First-principles data

We ran r2SCAN on Nb₃V₃As₂ (#155) (remark: doubtful: it includes the strain energy of another functional's geometry) and found that its formation energy per atom is -0.42 eV per atom.